Simulation summary

crystal, symmetry, method, remark, result
bilayer with ScOBr on top of PdSe₂, -, r2SCAN+rVV10, -, binding energy 10.5 meV/Å²; spacing 3.34 Å; interface dipole -0.0836 eV
La₂SiO₅(1̄01) (X1 oxyorthosilicate type) covered by Au(111), -, r2SCAN+rVV10 with HSE06 band edges, -, electron barrier 3.56 eV
F-43m BeTe(110) on P-3m1 La2O3(0001), -, r2SCAN+rVV10, -, work of separation 0.785 J/m²; shortest distance across 1.50 Å; interface dipole 0.927 eV
ZrSiO₄(100) on Ag₂GeS₃(010), -, r2SCAN+rVV10 with HSE06 band edges, -, valence offset (film less substrate) -3.38 eV; conduction offset (film less substrate) 1.49 eV
Fm-3m Pd(110) on Cmc21 Sr2Nb2O7(010), -, r2SCAN+rVV10, -, shortest distance across 2.09 Å; interface dipole 0.812 eV
"ZnSe(110) on MgGeP₂(101), fit 2", -, r2SCAN+rVV10 with HSE06 band edges, -, valence offset (film less substrate) -0.207 eV; conduction offset (film less substrate) 0.0493 eV
Pnma Sb2S3(100) on P4/nmm BiOBr(001), -, r2SCAN+rVV10, -, work of separation 0.205 J/m²; shortest distance across 3.48 Å; interface dipole -0.101 eV
SrSn₂As₂(0001)/Mg(0001) junction, -, r2SCAN+rVV10, -, work of separation 0.512 J/m²; shortest distance across 2.98 Å; contact potential -0.191 eV
Hf2BN, Cmcm, r2SCAN, -, formation energy -1.34 eV/atom
P63/mmc InSe(0001) on Fm-3m CdO(100), -, r2SCAN+rVV10, -, work of separation 0.467 J/m²; shortest distance across 2.99 Å; interface dipole -0.216 eV
Al₄C₃(0001) covered by TiGe₂(010), -, r2SCAN+rVV10 with HSE06 band edges, this method failed a lab check: a barrier's change between two metals on one substrate, electron barrier 1.14 eV; hole barrier 1.01 eV
La₃Cd gate on SiO₂, -, r2SCAN with HSE06 band edges, a learned potential made the glass; doubtful, hole barrier 6.09 eV
I4/mmm In(110) on Pnma Pd3B(110), -, r2SCAN+rVV10, -, work of separation 2.88 J/m²; shortest distance across 2.53 Å; contact potential -0.594 eV
Au(111)/Ti₂GaC(0001) junction, -, r2SCAN+rVV10, -, work of separation 4.35 J/m²; shortest distance across 2.62 Å; contact potential 0.393 eV
I4/mmm Ba2ZrS4(001) on Pnma LaBO3(101), -, r2SCAN+rVV10, -, work of separation 1.12 J/m²; shortest distance across 2.71 Å; interface dipole 0.224 eV
AlInAs₂(100) [zincblende (110)] on Bi₂O₂Te(103), -, r2SCAN+rVV10 with HSE06 band edges, -, valence offset (film less substrate) -0.0346 eV; conduction offset (film less substrate) 1.16 eV
HfTaAl₆, "P4/mmm, no. 123", r2SCAN, -, bulk modulus 128 GPa
Pm-3m YMg(110) on Fd-3m Ca2Nb2O7(110), -, r2SCAN+rVV10 with HSE06 band edges, this method failed a lab check: a barrier's change between two metals on one substrate, electron barrier 0.695 eV; hole barrier 2.23 eV
F-43m InP(111)B on Pnma BiF3(100), -, r2SCAN+rVV10, -, work of separation 1.01 J/m²; shortest distance across 2.09 Å; interface dipole 0.742 eV
hexagonal CdS(112̄0) on InSb(110), -, r2SCAN+rVV10 with HSE06 band edges, -, valence offset (film less substrate) -1.61 eV; conduction offset (film less substrate) 0.497 eV
Pt₂Ge(101̄1)/CoSi₂(111) junction, -, r2SCAN+rVV10, -, work of separation 3.10 J/m²; shortest distance across 2.33 Å; contact potential -0.145 eV
Fm-3m Pt(111) on Pm-3m PrHg(111), -, r2SCAN+rVV10, -, work of separation 3.67 J/m²; shortest distance across 2.79 Å; contact potential 3.13 eV
NdN(100)/Cu₂ZnSnS₄(100) junction, -, r2SCAN+rVV10, -, work of separation 1.44 J/m²; shortest distance across 1.74 Å; interface dipole -2.06 eV
RhF₃(011̄2) on InTaO₄(010), -, r2SCAN+rVV10 with HSE06 band edges, -, valence offset (film less substrate) -0.0810 eV; conduction offset (film less substrate) -2.24 eV